Simulation summary

AgCuAl2O4 (space group P-6m2), -1% biaxial strain in the (0001) plane
functional: r²SCAN
softest optical mode frequency at q = 0 (negative if unstable): 62.81 cm-1
direction-averaged lattice contribution to the thermal conductivity at 300 K: 46.97 W/m·K
κL perpendicular to c at 300 K: 53.21 W/m·K
c-axis lattice thermal conductivity at 300 K: 34.49 W/m·K
isotropic average of the lattice thermal conductivity tensor at 300 K in the absence of isotopic disorder: 47.62 W/m·K

LiCdPTe4 (space group I-4), -2.4% uniaxial strain along [110]
functional: PBEsol
softest optical mode frequency at q = 0 (negative if unstable): 23.18 cm-1

CsKNaSb (space group P-3m1)
functional: MACE-MPA-0 (machine-learned potential)
mean atomic volume: 42.7 Å3/atom

Sn2PbSi (space group I-42d), -2% uniaxial strain along [110]
functional: HSE06
elastic strain energy: 3.097 meV per atom
uniaxial normal stress (compression negative): -1.550 GPa

Ta4V3 (space group P6/mmm)
functional: LDA+SOC
density of states within about 0.4 eV of the Fermi energy: 1.091 states/eV per atom

CuZnIn2 (space group P6_3/mmc)
functional: HSE06
mean atomic volume: 20.4 Å3/atom

Y2ScAg3 (space group P4/mmm)
functional: PBEsol
resistivity–mean free path product in the basal plane: 11.69 10⁻¹⁶ Ω m²
ρ × λ parallel to the c axis: 14.40 10⁻¹⁶ Ω m²
isotropic Poisson ratio (VRH): 0.323
isotropic aggregate VP: 4.213 km/s
transverse wave speed cT in a polycrystalline solid: 2.156 km/s
Debye temperature derived from elastic moduli: 257.7 K

WMoRu3Rh3 (space group Amm2)
functional: PBEsol
remark: without LO-TO splitting
top zone-centre optical mode: 260 cm-1